According to r2SCAN, Cd₂SnGeP₄ in I4̄, no. 82 (+1.2% biaxial strain in the (100) plane) has a volume per atom of 24 Å^3/atom.
According to r2SCAN, Sc₃ZnAl₂ in P4/mmm, no. 123 has a density of states within about 0.2 eV of the Fermi energy of 0.501 states/eV per atom, an isotropically averaged Drude plasma energy of 3.428 eV, an in-plane Drude plasma frequency of 3.708 eV, an unscreened plasma frequency along c of 2.786 eV, a direction-averaged resistivity scaling figure of merit (ρ0λ) of 18.73 10⁻¹⁶ Ω m² and a ρ0λ within the basal plane of 16.03 10⁻¹⁶ Ω m².
At the PET-OMat-S+D3(BJ) (machine-learned potential) level, HgBe₅S₃Se₃ in P3m1, no. 156 shows an elastic modulus C44 of 40.92 GPa, a VRH Poisson's ratio of 0.257, a longitudinal sound speed in the polycrystalline material of 5.461 km/s, a polycrystalline shear wave velocity of 3.123 km/s and a Debye temperature from elastic constants of 401.7 K.
According to HSE06, V₃Zn in P4/mmm, no. 123 has a density of states within about 0.2 eV of the Fermi energy of 0.616 states/eV per atom and an average Fermi velocity of 3.695 10⁵ m/s.
At the LDA level, Cu₂InAlSe₂S₂ in P1, no. 1 shows an effective mass of electrons of 0.10 mₑ.
At the r2SCAN+SOC level, Zn5SnSi in P4/mmm (on the lattice of Pd5SnSi) shows a density of states within about 0.2 eV of the Fermi energy of 0.308 states/eV per atom.
According to PBEsol, Y₂Se₃ in C2/m, no. 12 (-3% biaxial strain in the (001) plane) has a strain-induced change in total energy of 14.97 meV/atom and a ⟨σ∥⟩ (tension positive) of -3.005 GPa.
According to revTPSS, W₃Fe in Fm3̄m, no. 225 (remark: not the ground state) has a net magnetization of 0.5 Bohr magnetons per atom.
At the HISS level, CdHg₃STe₃ in Amm2, no. 38 (+0.8% biaxial strain in the (001) plane) shows a computed direct band gap of 0.478 eV.
At the r2SCAN+SOC level, MgZnGeS4 in I-4 (+2.4% uniaxial strain along [110]) shows a volume per atom of 22 Å^3/atom.
At the SG4 level, Nb₂VRh in P4/mmm, no. 123 (+1.5% biaxial strain in the (001) plane) shows a density of states within about 0.2 eV of the Fermi energy of 0.896 states/eV per atom, an average Fermi velocity of 3.004 10⁵ m/s, a strain-induced change in total energy of 6.423 meV/atom and a ⟨σ∥⟩ (tension positive) of 4.555 GPa.
At the PET-MAD-S 1.6 (machine-learned potential) level, BaSr₂Pb₃SeS₅ in Cm, no. 8 shows a polycrystalline shear wave velocity of 2.261 km/s and a Debye temperature from elastic constants of 244.2 K.